Simulation summary

- a-HfO2 with a surface OH coverage of 6.7 per nm², reaction O-H* + Hf(NMe2)4 → O-Hf(NMe2)3* + HNMe2 (Hf(NMe2)4 = tetrakis(dimethylamido)hafnium) at a full inhibitor layer of FC6H4NH2 (bound by FC6H4NH2 + OH* → C6H5NF* + H2O; 3.3 per nm²), 10 Pa gas pressure, 1.19 nm² cell: transition-state theory on optB88-vdW//r2SCAN+rVV10 (remark: not checked against measurements; a surface atom is drawn up, over an unknown barrier; from a constrained structure, not a true saddle; one patch of a glass that a learned potential made; the inhibitors move aside, over an unknown barrier; with estimated vibrations) Arrhenius activation energy of the reaction from the adsorbed state (250 °C) 1.20 eV, log10 of the rate constant of the reaction from the adsorbed state in s⁻¹ (250 °C) -1.7, log10 of the reverse rate constant in s⁻¹ (250 °C) 9.2, log10 of the reaction probability per collision (250 °C) -11.0